First-principles data

Formula	Space group	System	Functional	Remark	Result
zinc-blende silicon carbide	-	defect pair of nitrogen replacing carbon and a carbon vacancy, 3C polytype, charge 0, spin 1/2, about Cs symmetry	r2SCAN on HSE06 geometries	-	total spin-up minus spin-down population of the C atoms 0.36 electrons; total spin-up minus spin-down population of the N atoms -0.01 electrons; total spin-up minus spin-down population of the Si atoms 0.65 electrons
(101) surface of α-cristobalite SiO$_{2}$ with a single-silanol density of 4.9 nm⁻²	-	C atom (in C7H11HfO2; bonded to 3 H and C) of the adsorbed product of the step O-Hf(MeCp)2(OMe)* + H2O → O-Hf(MeCp)(OH)(OMe)* + MeCpH (earlier: Hf(MeCp)2Me(OMe) binds at O-H and loses Me as CH4), coverage 0.61 per nm²	PBEsol ΔSCF on r2SCAN+rVV10 geometries	its lab check passed, but had no case like this; the product may have lower forms	C 1s XPS binding energy referred to the vacuum level of the surface before adsorption and calibrated to a single measured peak 290.59 eV
reaction Rh(EtCp)(cod)(g) + 81/2 H2O2(g) → Rh(s) + 15 CO2(g) + 51 H2O(g)	-	cod: 1,5-cyclooctadiene	RPBE//rev-vdW-DF2	this method missed its lab check, putting depositions too far uphill	E$_{elec}$(products) − E$_{elec}$(reactants) -128.48 eV; Gibbs reaction energy at 200 °C, all gases at 1 bar each -145.46 eV; Gibbs reaction energy at 300 °C, all gases at 1 bar each -148.81 eV; Gibbs reaction energy at 400 °C, all gases at 1 bar each -152.06 eV
amorphous multicomponent oxide with In, Ga and Zn cations in a mole ratio of 3:2:1	-	O atom (neighbours In at 2.06 Å (which has 6 O), In at 2.07 Å (4 O), In at 2.21 Å (6 O); 3.05 Å from the defect) at an O vacancy holding one H (charge 0; as H on metal; the missing O was bonded to 2 In, 1 Ga and 1 Zn; nearest metals Ga at 1.9 Å, In at 2.4 Å, Zn at 2.5 Å, In at 2.6 Å and In at 3.6 Å)	LAK on r2SCAN geometries	a learned potential made the glass; it may ionize in a larger cell; this form is never the stable one in HSE06	s-projected atomic spin population (PAW sphere) 0.005 electrons; n$_{p}$↑ − n$_{p}$↓ within the atomic PAW sphere 0.078 electrons
Al3Ni	Pnma	r2SCAN structure, axes c < a < b	PBEsol	-	ballistic conductance per unit area across the (111) plane 0.501 ×10¹⁵ S/m²
Ti at the coincidence boundary between Ru (0001) and WC-prototype TaN (0001) terminated by Ta	-	one solute atom per 1.01 nm², matched at 16:13 surface cells, rotated by 13.9°, TaN strained by 2.2% and 2.2%	RPBE	the same calculation in r2SCAN missed its lab check; an idealized interface, with no sites tried inside the TaN; the conductor would break within itself first	Rice-Wang ΔW$_{sep}$ per solute, solute retained on the cleaved Ru surface (< 0 embrittling) -0.33 eV
Al(CH$_{3}$)$_{3}$(ads) → Al(CH$_{3}$)$_{2}$(ads) + CH$_{3}$(ads) on θ-CuAl$_{2}$(001) (Al termination, acetylacetonate precoverage 2.2 nm⁻²)	-	1.83 nm² cell, acac: acetylacetonate	harmonic transition-state theory on optB88-vdW//rev-vdW-DF2	the same calculation in rev-vdW-DF2 missed its lab check on clean surfaces' barriers; the layer has a lower arrangement that the search missed; the layer rearranges into a higher form than its reference, and a lower one may exist; the barrier may be too low, as DFT didn't follow the whole path; getting through the layer probably has a higher barrier	log10(k$_{1}$/s⁻¹), forward step, T = 200 °C -2.4; log10(k$_{1}$/s⁻¹), forward step, T = 300 °C -0.3; log10(k$_{1}$/s⁻¹), forward step, T = 400 °C 1.1; log10(s$_{r}$) at 300 °C, with s$_{r}$ the reactive sticking coefficient without blocking by the layer -11.3
neutral C atom interacting with a neutral Tl atom in vacuum	-	lowest electronic state found, classical scattering by the repulsive part of the potential, by centre-of-mass energy	scalar-relativistic ωB97M-V	not checked against measurements	diffusion cross-section Q⁽¹⁾ at E = 100 eV 2.93 Å²; diffusion cross-section Q⁽¹⁾ at E = 300 eV 1.73 Å²; diffusion cross-section Q⁽¹⁾ at E = 1000 eV 0.870 Å²; diffusion cross-section Q⁽¹⁾ at E = 3000 eV 0.403 Å²
the second intermediate in the aqueous cleavage of the Si-N bond of Si(NH2)3-N(SiH3)2 (a cluster model of silicon nitride) by water (helped by ethylenediamine)	-	3 further explicit waters, etchant at 1 mol/L, associative path; at this point: adduct	ωB97M-V/SMD//B3LYP-D4	-	WBI of the Si–N bond to the leaving group 0.65; IAO partial charge of the central Si 1.71 e; IAO-derived partial atomic charge on the N being displaced -1.33 e; new-bond Si–O Wiberg index 0.63
amorphous multicomponent oxide with In, Ga and Zn cations in a mole ratio of 5:1:6	-	O atom (bonded to 1 In and 3 Zn; 2.67 Å from the defect) at an O vacancy holding two H (charge +2; as one H on metal and a hydroxyl; the missing O was bonded to 1 In and 3 Zn; nearest metals Zn at 1.8 Å, In at 2.0 Å, Zn at 2.4 Å, Zn at 2.4 Å and In at 3.6 Å)	r2SCAN	such values missed their lab check; a learned potential made the glass; includes a lasting rearrangement of the glass; the sign means little, as η is near 1	C_Q (e²qQ/h) of ¹⁷O -3.46 MHz; asymmetry parameter η of the electric field gradient tensor 0.92
reaction PbH$_{4}$(g) + e⁻ → PbH$_{3}$⁺(g) + H(g) + 2e⁻	-	-	ωB97M-V//ωB97X-D3(BJ)	not checked against measurements	thermochemical threshold at 0 K 10.27 eV
dissociation of an isolated CoS$_{2}$ molecule into CoS and S⁻ upon capture of a free electron	-	-	B2GP-PLYP-D3(BJ)//ωB97X-D3(BJ)	not checked against measurements; a ground state's spin is unsure	thermochemical threshold at 0 K 0.55 eV
W at the coincidence interface of Ru(0001) with Al-terminated α-Al2O3(0001)	-	one solute atom per 0.76 nm², matched at 3:1 surface cells, rotated by 30°, Al2O3 strained by -1.6% and -1.6%	r2SCAN	not checked against measurements; an idealized interface, with no sites tried inside the Al2O3; the cell's two interfaces act on each other across the thin layer	E$_{seg}$,min (from a bulk Ru substitutional site, negative if bound) -0.41 eV
amorphous In-Ga oxide (In:Ga = 2:1)	-	O atom (bonded to 1 In and 2 Ga at 1.87 to 2.24 Å), defect-free, quenched sample 1	r2SCAN	such values missed their lab check; a learned potential made the glass	C_Q (e²qQ/h) of ¹⁷O 2.57 MHz; asymmetry parameter η of the electric field gradient tensor 0.60
gas-phase dissociative electron attachment e⁻ + Bi(OtBu)3 → Bi(OtBu)2 + OtBu⁻	-	-	PBE0-D3(BJ)//ωB97X-D3(BJ)	not checked against measurements	thermochemical threshold at 0 K 1.04 eV
SiO2 on Si(001) (model 3)	-	O atom (bonded to 2 Si at 1.61 to 1.64 Å with an angle of 166°; 1.6 Å from the defect's centre; 0.3 Å into the amorphous SiO2 from the interface) at a Si dangling bond (backed by two Si and one O) (charge 0; spin moment 1 μB; 0.8 Å into the Si from the interface) in a stack	PBEsol ΔSCF on HSE06 geometries	atoms' shifts narrowly missed their lab check; one small model of the interface	initial-state component of the O 1s CLS vs. the same atom in the defect-free cell 0.20 eV; final-state (screening) contribution to the O 1s binding energy shift relative to the same atom in the defect-free structure -0.23 eV